DFT (PBEsol) run on BaCu2 (Fd-3m), on the lattice of BaPd2 finished: DOS within ~0.2 eV of EF = 0.365 states/eV per atom, intraband plasma frequency ωp (isotropic average) = 2.632 eV, product of resistivity and electron mean free path, averaged over directions = 29.69 10⁻¹⁶ Ω m²
r2SCAN meta-GGA run on SrBaH3I (C2/m, #12) finished: electron effective mass m* = 0.71 mₑ